Sc4InGa2N7 (space group I4mm) was studied in GGA-PBEsol, where its formation energy per atom equals -1.18 eV per atom. Ti2SiSb3 (space group P-4m2) was studied in r²SCAN, where its lattice parameter a equals 3.799 angstrom and its lattice constant c equals 8.250 angstrom. A (100) slab of mixed-valence perovskite CsAuBr3 (7.6 Å thick film) was studied in r²SCAN, where its average nearest-neighbour interatomic distance equals 2.719 angstrom, its extent of the slab's atomic coordinates along the surface normal equals 7.194 angstrom and its separation of the closest pair of atoms equals 2.411 angstrom. W2OsTe4 (space group P-1) was studied in PBEsol+U, where its CBM effective mass equals 0.72 m_e. MnB (space group Cmcm) was studied in HSEsol, where its average DOS within approximately ±0.2 eV of the Fermi level equals 0.257 states/eV per atom, its spin polarization near EF equals -9.94 % and its largest atomic spin magnetic moment equals 2.838 Bohr magnetons. Within HSE, SrAu4As2 (space group P4_2/mnm) is found to have an average DOS within approximately ±0.4 eV of the Fermi level of 0.192 states/eV per atom. F substituting for O (3-fold site) in CoSO4 (space group Pnma) (1 in 32) was studied in r²SCAN+rVV10 (remark: not the ground state), where its total magnetization of the cell equals 23 Bohr magnetons and its largest atomic spin magnetic moment equals 2.627 Bohr magnetons. Within r²SCAN+rVV10, ordered Sc2Se1.5S0.5Te (space group Cm) is found to have a formation energy per atom of -1.78 eV per atom. Within HSE, neutral interstitial O in Ti5Ge3N (space group P6_3/mcm) (36-atom cell, chemical potentials of the pure elements) (remark: doubtful: it includes the strain energy of another functional's geometry) is found to have a formation enthalpy of -1.36 eV. Within r²SCAN, neutral interstitial H in MgBiO3 (space group R-3) (70-atom cell, chemical potentials of the pure elements) is found to have a formation enthalpy of -0.76 eV. A (10-10) slab of Ca3PtGa3Sn2 (space group P-62m) (6.2 Å thick film) was studied in v2-sregTM, where its computed bandgap equals 0.00 eV. ordered Mg0.25Zn0.75Se0.25S0.25Te0.5 (space group C2) was studied in HSE, where its formation energy per atom equals -0.84 eV per atom. Cd-site In in ordered Cd0.5Hg0.5S (space group I-42d) (1 out of 8) was studied in mTASK, where its computed largest energy gap near the Fermi level equals 1.423 eV and its computed occupied-unoccupied gap equals 0.000 eV. The (11-20) surface of CaPuO4 (space group R-3m) (5.8 Å film) was studied in r²SCAN (remark: doubtful), where its average DOS within approximately ±0.2 eV of the Fermi level equals 0.339 states/eV per atom and its spin polarization near EF equals 100 %. Within HSE, the (11-20) surface of wurtsalt ZnZrN2 (space group P3m1) (4.9 Å film) is found to have a computed Eg (direct) of 2.874 eV. Within DFT-LDA, a neutral H interstitial in NaIrPb2O6 (space group R3) (40-atom cell) is found to have an average DOS within approximately ±0.4 eV of the Fermi level of 0.371 states/eV per atom.